Calculated properties

PET-MAD (a learned potential) predicts that the ruthenium (31-40) grain boundary in its second configuration with the tight site vacant has a segregation energy per point defect of -0.385 eV, a grain boundary energy per unit area of 2.44 J/m2 and an excess volume per unit grain boundary area of 0.426 angstrom.
LDA (VASP, on a learned potential's structure) predicts that a Σ5(310) grain boundary in W with B in hole 1 and B in hole 2 has a segregation energy per point defect of -3.42 eV.
PET-MAD (a learned potential) predicts that a Σ3(111) grain boundary in Mo with C in hole 1 and O in hole 3 and S for its tight atom has a segregation energy per point defect of -1.10 eV and an excess volume per unit grain boundary area of 1.67 angstrom.
PET-MAD (a learned potential) gives a Σ19(331) grain boundary in Ir with Si in hole 1 and H in hole 2 a segregation energy per point defect of -0.777 eV, a grain boundary energy per unit area of -0.232 J/m2 and an excess volume per unit grain boundary area of 0.898 angstrom.
PET-MAD (a learned potential) predicts that a (10-14) grain boundary in Ru with F in hole 2 has a segregation energy per point defect of -2.76 eV, a grain boundary energy per unit area of -0.0438 J/m2 and an excess volume per unit grain boundary area of 0.506 angstrom.
PET-MAD (a learned potential) predicts that a Σ13(510) grain boundary in Cu with C at interstitial site 1, O at the roomy substitutional site and a vacancy at the tight site has a segregation energy per point defect of -0.72 eV and an excess volume per unit grain boundary area of 1.03 angstrom.
PET-MAD (a learned potential) gives a Mo Σ3(112) grain boundary with O at interstitial site 2 (3-fold supercell) a segregation energy per point defect of -1.54 eV and an excess volume per unit grain boundary area of 0.189 angstrom.
PET-MAD (a learned potential) predicts that a Σ27(115) grain boundary in Cu with a vacancy at the tight site in a 3-fold supercell has a segregation energy per point defect of -0.43 eV, a grain boundary energy per unit area of 1.02 J/m2 and an excess volume per unit grain boundary area of 0.264 angstrom.
PET-MAD (a learned potential) predicts that a (10-15) grain boundary in Ru with S in hole 2 and O for its roomy atom and C for its tight atom has a segregation energy per point defect of -0.603 eV, a grain boundary energy per unit area of 0.796 J/m2 and an excess volume per unit grain boundary area of 1.14 angstrom.
PET-OMATPES (a learned potential, grain ang: 16, relaxed ang: 12) gives a Σ7(123) grain boundary in Co, second form, with P in hole 1 and B in hole 2 and B in hole 3 a segregation energy per point defect of -1.64 eV, a grain boundary energy per unit area of -1.88 J/m2 and an excess volume per unit grain boundary area of 0.810 angstrom.
PET-MAD (a learned potential) predicts that Cu Σ5(210) GB (form II) + C_i (site 1) has a segregation energy per point defect of -0.77 eV, a grain boundary energy per unit area of 0.626 J/m2 and an excess volume per unit grain boundary area of 0.351 angstrom.
PET-OMATPES (a learned potential) predicts that a Σ5(210) grain boundary in Co with H in hole 3 and P for its roomy atom has a segregation energy per point defect of -1.07 eV, a grain boundary energy per unit area of -0.99 J/m2 and an excess volume per unit grain boundary area of 0.821 angstrom.
PET-MAD (a learned potential) predicts that the Ru (10-12) GB with O_i (site 2) + O_i (site 3) in a 2× supercell has a segregation energy per point defect of -0.882 eV, a grain boundary energy per unit area of -0.0842 J/m2 and an excess volume per unit grain boundary area of 0.546 angstrom.
PET-MAD (a learned potential) predicts that a Σ3(112) grain boundary in Cu with S for its tight atom has a segregation energy per point defect of -0.00345 eV, a grain boundary energy per unit area of 0.652 J/m2 and an excess volume per unit grain boundary area of 1.18 angstrom.
r2SCAN predicts that a Σ9(221) grain boundary in Ir with H in hole 1 and H in hole 2 and H in hole 3 has a segregation energy per point defect of -0.722 eV and an excess volume per unit grain boundary area of 0.584 angstrom.
PET-MAD (a learned potential) gives a Σ3 twist (110) grain boundary in Mo with C in hole 2 a segregation energy per point defect of -1.16 eV and an excess volume per unit grain boundary area of 0.261 angstrom.
PET-MAD (a learned potential, grain ang: 18, relaxed ang: 12) predicts that a (10-11) grain boundary in Ru with interstitial C at site 3 and substitutional C at the tight site has a segregation energy per point defect of -0.537 eV, a grain boundary energy per unit area of -0.908 J/m2 and an excess volume per unit grain boundary area of 1.00 angstrom.
PET-MAD (a learned potential) predicts that the S-doped Ir Σ3(111) grain boundary (interstitial site 2) has a segregation energy per point defect of -0.803 eV and an excess volume per unit grain boundary area of 1.90 angstrom.
PET-MAD (a learned potential, grain ang: 16, relaxed ang: 12) gives Ru (20-23) GB with C_i (site 2) + S_Ru (tight site) a segregation energy per point defect of -0.668 eV and an excess volume per unit grain boundary area of 0.665 angstrom.
PET-MAD (a learned potential) gives a Σ13(510) grain boundary in W with B in hole 1 and N in hole 2 a segregation energy per point defect of -3.06 eV, a grain boundary energy per unit area of -1.60 J/m2 and an excess volume per unit grain boundary area of 0.514 angstrom.
PET-MAD (a learned potential) gives a Σ5(210) grain boundary in Rh with P at interstitial site 1 and F at interstitial site 2 a segregation energy per point defect of -1.39 eV, a grain boundary energy per unit area of -1.39 J/m2 and an excess volume per unit grain boundary area of 1.55 angstrom.
PET-MAD (a learned potential) gives a Σ17(530) grain boundary in Cu (structure 2) with O at interstitial site 1 a segregation energy per point defect of -0.957 eV, a grain boundary energy per unit area of 0.864 J/m2 and an excess volume per unit grain boundary area of 0.573 angstrom.
PET-OMATPES (a learned potential) gives the N-doped Co Σ9(221) grain boundary (interstitial site 1) a segregation energy per point defect of -0.546 eV and an excess volume per unit grain boundary area of 0.422 angstrom.
PET-MAD (a learned potential) gives the W Σ5(310) GB with interstitial H (site 1) in a 2× supercell a segregation energy per point defect of -1.07 eV and an excess volume per unit grain boundary area of 0.356 angstrom.